Calculations on AgTlSe in Pnma, orthorhombic with r2SCAN+SOC (remark: doubtful) yield a hole mass (harmonic mean over directions) of 0.593 m_e.
With PBEsol, we obtain for ordered Hf$_{0.5}$Zr$_{0.5}$GeO$_{4}$ in P422, tetragonal ((001)-plane biaxial strain: -1.2%) an energy relative to the unstrained cell of 4.577 meV/atom and a mean in-plane stress, positive in tension of -5.720 GPa.